First-principles data

According to HSE06 + transition-state theory with r2SCAN prefactors, an interstitial H2 molecule in amorphous InGaZnO4 of low density (5.53 g/cm³) (mean over sites beside voids) (remark: a learned potential made the glass; not checked against measurements) has a common logarithm of the H2 jump rate over the lowest barrier, per second, 100 °C, charge state 0 of 3.4, a common logarithm of the H2 jump rate over the lowest barrier, per second, 250 °C, charge state 0 of 5.8 and a common logarithm of the H2 jump rate over the lowest barrier, per second, 400 °C, charge state 0 of 7.2.